DFT results

Calculations on the (110) face of VWPd₄ (space group P4/mmm) (thickness t = 5.8 Å) with r2SCAN meta-GGA yield an E_vac − E_F of 4.62 eV.